Simulation summary

formula & symmetry & system & theory & remark & result \\
\hline
amorphous Ga-Zn oxide (Ga:Zn = 2:1) & - & metal with a share of the trapped electrons at interstitial H (charge -1; with two electrons trapped on metals) & HSE06 ΔSCF on r2SCAN geometries & not checked against measurements; a learned potential made the glass; without the cell's charged background, about 0.2 eV higher per unit of positive charge; most sites include a lasting rearrangement of the glass; most sites are probably less stable than at charge +1 & Ga 2p XPS binding-energy shift from the element's average in the defect-free film (mean over 7 Ga-occupied sites) -0.53 eV; lowest Ga 2p chemical shift from the mean gallium binding energy in the defect-free film (7 sites where the atom is gallium) -0.86 eV; Ga 2p core-level shift (CLS) from the mean Ga 2p BE of the defect-free film, maximum across the 7 sites that are Ga -0.20 eV \\
Zn2SnO4 & P4122 & Sb on Sn's site & DD-RSH-CAM & a further charge may be stable; this method missed its lab check & maximum stable charge state, q_max 1 e; lowest value of q among the stable charge states 0.00 e \\
In2O3 with an amorphous structure & - & In atom (bonded to 5 O; to 6 O without the defect; 4.00 Å from the defect) at interstitial H (charge -1; as a hydroxyl; nearest metals In at 2.6 Å, In at 2.7 Å, In at 2.7 Å, In at 2.8 Å and In at 2.9 Å) & HSE06 on r2SCAN geometries & such values missed their lab check, which had only other elements; a learned potential made the glass; it may ionize in a larger cell; metals trap two of the electrons, and in HSE06 such forms are almost never as stable as charge +1 & ¹¹⁵In NMR quadrupolar coupling parameter C_Q 120 MHz \\
gas-phase reaction e + (TaF5)2 → TaF5⁺ + TaF5 + 2e (dissociative ionisation) & - & - & r2SCAN-D4//ωB97X-D3(BJ) & not checked against measurements & thermochemical reaction threshold ΔE(0 K) 14.45 eV \\
cubic SrTiO3 & - & Y-on-Sr substitution & DFT-HSE06 & a further charge may be stable; this method missed its lab check & maximum stable charge state, q_max 1 e; lowest value of q among the stable charge states 0.00 e \\
gas-phase dissociative ionization e⁻ + CdMe2 → CdMe + CH3⁺ + 2 e⁻ & - & - & B2GP-PLYP-D3(BJ)//ωB97X-D3(BJ) & not checked against measurements & thermochemical reaction threshold ΔE(0 K) 12.38 eV \\
one Cl atom replacing one O atom in amorphous In-Zn oxide (In:Zn atomic ratio 5:1) & - & O site originally coordinated by Zn (1.93 Å) and two In (2.10, 2.14 Å), EF at the CBM, referenced to ½Cl2 and ½O2 & DFT-r2SCAN & a learned potential made the glass; not checked against measurements; one site in one model & formation energy in charge state +1 0.25 eV \\
C & Fd-3m & As on C's site, net spin 0 μB at charge +1 and 1 μB at charge 0 & DFT-HSE06 & such values missed their lab check & full width at half maximum of the emission band at 0 K for hole capture at charge 0 0.24 eV \\
amorphous InGaZnO4 (cooled at 3 K/ps) & - & O atom (bonded to 3 In and 1 Zn; 3.53 Å from the defect) at an O vacancy holding two H (charge +2; as one H on metal and a hydroxyl; the missing O was bonded to 2 In and 1 Zn; nearest metals In at 2.1 Å, Zn at 2.1 Å, In at 2.2 Å, Ga at 2.9 Å and Zn at 3.4 Å) & LAK on r2SCAN geometries & such values missed their lab check; a learned potential made the glass & C_Q(¹⁷O) -2.56 MHz \\
the gas-phase dissociation Ta(CF3)Cl4⁺ → TaCl4⁺ + CF3 & - & - & ωB97M-V//ωB97X-D3(BJ) & not checked against measurements & E_diss at 0 K 0.22 eV \\
AlCl2 + HCl abstraction channel of the gas-phase H + AlCl3 reaction & - & - & CCSD(T)//ωB97X-D3(BJ) & the same calculation in ωB97M-V missed its lab check on activation energies & enthalpy of activation at 298 K (doublet pathway, from separated reactants) 62.7 kJ mol⁻¹ \\
free-standing (-111) slab of monoclinic (P21/c) Hf0.5Zr0.5O2 with 2 cation layers & - & 44 Å² in-plane cell with alternate Hf and Zr layers, 4 O replaced by 4 × 2 F at each of the two surfaces & PBEsol on r2SCAN+rVV10 geometries & not checked against measurements; it may have no barrier to the lower form; only metastable & surface energy γ (mean of both faces, relative to the crystal and free HF and H2O at 0 K) -0.82 J/m^2; total energy referenced to the monoclinic (P21/c) bulk crystal and isolated HF and H2O at T = 0 K -563.5 meV per cation; E_sub per substitution of 2 F for one O on the pristine slab, using HF and producing H2O (negative when energetically favoured) -1.317 eV; absolute vacuum-level difference between the two surfaces 0.50 eV \\
zinc blende Ge0.5Si0.5 & - & Pt-on-Ge substitution & DFT-HSE06 & - & maximum stable charge state, q_max 1 e \\
the reaction CH2CHCCH2* + O* → CH2CHCCH* + OH* on Ir(211) & - & - & RPBE//rev-vdW-DF2 & a much lower path may exist & Ea relative to separately adsorbed reactants 2.15 eV \\
O-O dimer formed by self-trapped holes (peroxide, defect charge +2) in a-Ga2O3 & - & localized within a few Å of an O site at the valence band maximum, originally coordinated by three Ga at 1.78, 1.92 and 1.94 Å & DD-PBE0 & a learned potential made the glass; not checked against measurements, and a related check on crystals missed; a single hole may be bound too weakly; one site in one model; a lower form of another sort isn't counted & U_eff -1.49 eV \\
amorphous Si3N4 with 4.3 NH2 and 4.3 NH per nm² & - & reaction RuO4 → RuO4* (in which the surface's Si-N bond parts) at a full inhibitor layer of hexafluoroacetylacetone (enol) (bound by Hhfac + NH2* → C5HO2F6* + NH3; 1.7 per nm²), 1.16 nm² cell, gas at 10 Pa & transition-state theory on r2SCAN+rVV10 & not checked against measurements; a structure isn't fully relaxed; from a constrained structure, not a true saddle; its edge-sharing tetrahedra may be unusually reactive; one patch of a glass that a learned potential made; the final products' energy is unknown; the slab has a lower form; with estimated vibrations & log10 of the net turnover frequency in s⁻¹ at 150 °C, neglecting competing reactions -29.0; log10 of the net turnover frequency in s⁻¹ at 250 °C, neglecting competing reactions -23.3; log10 of the net turnover frequency in s⁻¹ at 350 °C, neglecting competing reactions -19.4 \\
clean cobalt (0001) surface & - & ordered monolayer of the phosphonic acid C11H25O3P (R-PO(OH)2 → RPO3H* + ½ H2, R = undecyl), coverage 3.17 molecules nm⁻², 1 per surface cell & rev-vdW-DF2 & this kind of calculation missed its lab check & monolayer thickness d between the uppermost atoms of the uncoated substrate and of the molecules, neglecting H 11.3 Å \\
the aqueous equilibrium [Cu(H2O)4]⁺ + C6H12NO4⁻ ⇌ [Cu(C6H12NO4)(H2O)] + 3 H2O & - & ligand, in any protonation state: bicinate & ωB97M-V/SMD//B3LYP-D4 with 12 explicit outer waters plus a DLPNO-CCSD(T) correction found without them & the same calculation in ωB97M-V/SMD missed its lab check; the method's mean absolute error on like measurements is 2.3 log units & log10 of the stability constant at 25 °C 7.8 \\
4-atom Au cluster on clean Si(100), p(2×2) asymmetric-dimer reconstruction & - & most stable structure located, not reacted with the substrate & HSE06+D3(BJ)//r2SCAN+rVV10 & the same calculation in r2SCAN+rVV10 missed its lab check; rests on an intact structure that is metastable against reacting with the surface; the program warned about an electronic state & cohesive energy per atom of the adsorbed cluster, including its bonding to the surface, vs. free atoms (positive = bound) 3.38 eV; fragmentation energy into adsorbed clusters of 2 and 2 atoms -0.29 eV \\
amorphous Al2O3 with 7.2 OH per nm² & - & butylamine adsorbed, 1.11 nm² cell, gas at 10 Pa & transition-state theory on r2SCAN+rVV10 & not checked against measurements; one patch of a glass that a learned potential made; the slab has a lower form & log10 of the equilibrium site occupancy (fraction of sites) by the intact molecule at 250 °C, neglecting reactions 0.0 \\
reaction SiH2SiH2* → 2 SiH2* on Si-terminated hexagonal MoSi2(10-11) & - & - & RPBE//rev-vdW-DF2 & the saddle has no imaginary mode on a rigid slab & forward activation barrier from the adsorbed reactant 0.24 eV \\
SiO2(101) (α-cristobalite, 4.9 single silanols/nm²) & - & reaction O-H* + Si2Cl6 → O-SiCl3* + SiHCl3 (first ligand exchange; SiCl3 = trichlorosilyl), lateral cell size 1.63 nm² & HSE06-D3(BJ)//r2SCAN+rVV10 & - & lowest unoccupied orbital energy of the slab on the vacuum scale after the step, once any gaseous product has left -1.38 eV \\
gas-phase dissociative ionization e⁻ + InMe2(NC4H8) → InMe2 + NC4H8⁺ (rearranged) + 2 e⁻ & - & ligand: pyrrolidino & ωB97M-V//ωB97X-D3(BJ) & not checked against measurements & thermochemical reaction threshold ΔE(0 K) 7.84 eV \\
the reaction CH2OH* → CHOH* + H* on Ru(10-11) & - & - & rev-vdW-DF2 & not checked against measurements & energy of reaction with all species adsorbed separately -0.34 eV \\